First-principles data

formula; space group; method; remark; total magnetic moment per atom [μB per atom]
Rb2P2S6; Immm; r2SCAN+rVV10; -; 0.00
1T-LiTiS2; -; r2SCAN+rVV10; the magnetic order is undecided; 0.21
calcium silicide (Ca3Si4); C2/c; DFT (r2SCAN); -; 0.00
KNa3Th2P4; P-3m1; r2SCAN+rVV10; -; 0.00
barium copper silicide (BaCuSi); P6_3/mmc; DFT (r2SCAN); -; 0.00
europium osmium phosphide (EuOs2P2); I4/mmm; DFT (r2SCAN); -; 1.37
CaGdPd intermetallic; P-62m; DFT (PBE); -; 2.54
BiCuOSe; P4/nmm; DFT (r2SCAN); -; 0.00
Li6(SO4)2S; C2; DFT (r2SCAN); -; 0.00
Ag2CdIn2S5; P21; DFT (r2SCAN); -; 0.00
barium bismuth indium oxide (Ba2BiInO6); I4/mmm; DFT (r2SCAN); -; 0.00
rhodium tin boride (Rh3SnB); Pm-3m; DFT (r2SCAN); -; 0.00
platinum thorium oxide (Pt7ThO16); P-1; DFT (r2SCAN); -; 0.00
Si2ON2; Cmc21; DFT (r2SCAN); -; 0.00
calcium vanadium oxide (Ca2V2O7); C2/m; DFT (r2SCAN); -; 0.00
BaZnCl4; Pbcn; r2SCAN+rVV10; -; 0.00